Simulation summary

Crystal  Space group  Case  Method  Lattice constant a [Å]  Lattice constant b [Å]  Lattice constant c [Å]  Density [g/cm³]  Mean distance to the nearest neighbour [Å]  Shortest distance from O to its first shell of neighbours [Å]
HfGeO4  Cmmm  +1% biaxial strain in the (001) plane  LDA  6.519  6.642  3.004  8.047  1.932  1.894